First-principles data

Ba₃SiO₅ (space group P4̄3m) by MACE-MPA-0+D3(BJ) (machine-learned potential) -> B_0 74 GPa
La₄N₂O₃ (space group C2/m) by PBEsol -> atomic volume 18.8 Å3/atom
BaSr₂Pd₆Sn₃ (space group C2/m) by PET-MAD-S 1.6 (machine-learned potential) -> ΔE_f -0.75 eV/atom
Mn2FeIn (space group P4/mmm) by MACE-MPA-0 (machine-learned potential) (remark: doubtful: it relaxed to a cell whose proportions differ from the given one's by over 8%) -> shear modulus (VRH average) 58.80 GPa, E_VRH 149.2 GPa, elastic stiffness c11 153.3 GPa, elastic stiffness c12 83.70 GPa, elastic stiffness c13 87.82 GPa, elastic stiffness c33 141.6 GPa
Fr2MnI2Cl4 (space group I4/mmm) by r2SCAN+SOC -> total magnetic moment per atom 0.35 Bohr magnetons per atom
Au₅InGe (space group P4/mmm) by LDA (remark: doubtful: it includes the strain energy of another functional's geometry) -> ΔE_f -0.02 eV/atom
AlSb by r2SCAN -> highest zone-center phonon frequency of the computed cell 343.0 1/cm
KTl2TaO4 (space group Cm), -0.5% biaxial strain in the (001) plane by HSE06 -> theoretical E_g 3.84 eV
antifluorite Mg₂Si by LDA -> lowest zone-centre optic mode frequency (negative when imaginary) 263.2 1/cm
Pb₂SSe₂Te (space group P3m1) by rVV10 -> atomic volume 32.5 Å3/atom
Ni₃PtSi₈ (space group Pm3̄m) by PBEsol -> ΔE_f -0.45 eV/atom
ZrMoS₄ (space group Pm) by HSE06+D3(BJ) -> atomic volume 18.5 Å3/atom
La₂O₂Se (space group P3̄m1) by HSE06 -> theoretical direct band gap 3.645 eV
LaRu₂In₂C (space group P4/mmm) by r2SCAN -> ΔE_f -0.24 eV/atom
WPtAgAl (space group F4̄3m) by SevenNet-l3i5 (machine-learned potential) -> ΔE_f 0.26 eV/atom
MnPb₂ (space group I4/mcm), strained +1.5% in shear between [110] and [001] by r2SCAN -> lowest zone-centre optic mode frequency (negative when imaginary) 46.45 1/cm